HSE06 on r²SCAN+rVV10 geometries predicts that rock-salt CaO with 8 Zn for Ca in 16 formula units (one quasi-random cell, stress-free) (remark: not checked against measurements) has an energy ΔE relative to a phase-separated mixture of 0.5 CaO (B1) and 0.5 ZnO (B4) of 233.2 meV per formula unit.